crystal  symmetry  case  method  remark  result
ClOY  -  two-dimensional (2D) nanosheet  GGA-PBEsol  -  mean distance to the nearest neighbour 2.473 Å; height between the outermost atoms 5.241 Å; lattice constant a 3.740 Å; mean distance from the Y site to its 4 nearest neighbours 2.197 Å
InNbO4  P2/c  +1.8% shear strain between [001] and [010]  GGA-PBE  -  mean distance to the nearest neighbour 1.967 Å; shortest distance from O to its first shell of neighbours 1.894 Å; longest distance from O to its first shell of neighbours 2.185 Å
AlN$_{5}$Sc$_{4}$  R$\bar{3}$m  +5.4% [11$\bar{2}$0]/[0001] shear strain  GGA-PBEsol  -  mean distance to the nearest neighbour 2.136 Å; shortest distance from N to its first shell of neighbours 2.046 Å; longest distance from N to its first shell of neighbours 2.264 Å
O$_{6}$Pb$_{2}$SnZr  P4/mmm  -  r²SCAN  doubtful  mean distance to the nearest neighbour 2.221 Å; mean distance from the Sn site to its 6 nearest neighbours 2.048 Å